With PBE, we obtain for M'-type yttrium orthotantalate a direction-averaged hole mass mh (harmonic mean) of 1.896 m_0. Calculations on ordered MoSe₁.₅Te₀.₅ [P3̄m1, #164] with GLLB-SC yield a direction-averaged hole mass mh (harmonic mean) of 1.046 m_0.